Computed values

1. W [Im-3m], interstitial I, under 1 bar of I2, if no compound forms: PBEsol on rescaled r²SCAN geometries (remark: not checked against measurements; the small cell strains the interstitial, raising its energy) log10 of the solubility in I atoms per host atom (100 °C) -190.6, log10 of the solubility in I atoms per host atom (400 °C) -107.6, log10 of the solubility in I atoms per host atom (800 °C) -69.1
2. copper [Fm-3m], I_i defect, I on the Cu site with the host atom pushed off it, p(HI) = p(H2) = 1 bar, assuming no compound formation: PBEsol on rescaled r²SCAN geometries (remark: not checked against measurements; the small cell strains the interstitial, raising its energy) log10 of the solubility in I atoms per host atom (100 °C) -85.3, log10 of the solubility in I atoms per host atom (400 °C) -49.0, log10 of the solubility in I atoms per host atom (800 °C) -32.1
3. titanium nitride [Fm-3m], I_i defect, I on the N site with the host atom pushed off it, p(HI) = p(H2) = 1 bar, assuming no compound formation: RPBE on rescaled r²SCAN geometries (remark: not checked against measurements; the small cell strains the interstitial, raising its energy) log10 of the solubility in I atoms per host atom (100 °C) -197.0, log10 of the solubility in I atoms per host atom (400 °C) -111.5, log10 of the solubility in I atoms per host atom (800 °C) -71.8